crystal	space group	case	theory	remark	result
Hf2ZrSnS8	P1, no. 1	-	rev-vdW-DF2	-	calculated band gap E_g 0.51 eV
CrAu2	I4/mmm, no. 139	-1.2% axial strain in the [001] direction	DFT-PBEsol	-	net spin moment 0.00 μB per atom
ZnV2Se4	C2/m, no. 12	+0.5% isotropic strain within the (001) plane	PBEsol+DMFT	-	max. long-lived d moment (PM state) 0.916 μB; largest instantaneous d-shell magnetic moment 2.046 μB; ratio of the quasiparticle effective mass to the band mass 2.010
Sr4AuZn3	Pmm2, no. 25	-2% isotropic strain within the (001) plane	DFT-r2SCAN	-	unit cell dimension a 4.482 Å; b-axis lattice constant 4.488 Å; unit-cell parameter c 12.10 Å; mass density 5.074 g/cm3; ⟨d_NN⟩ 2.977 Å; d_min(Au–first shell) 2.683 Å
YSc6InN8	C2/m, no. 12	+2% isotropic strain within the (001) plane	DFT-PBEsol	-	hole eff. mass (directional harmonic avg.) 0.382 m_0; elastic strain energy 11.42 meV per atom; average of the two in-plane principal stresses (tension taken as positive) 7.658 GPa
CrPt5	P4/mmm, no. 123	-	DFT-r2SCAN	-	net spin moment 0.39 μB per atom
Ag5F4I	I4/m, no. 87	-	DFT-HSE06	-	calculated band gap E_g 1.54 eV
Au4Ge	I-42m	-	PET-OMat-S (machine-learned potential)	without LO-TO splitting	maximum zone-center phonon frequency (no LO-TO splitting) 198 1/cm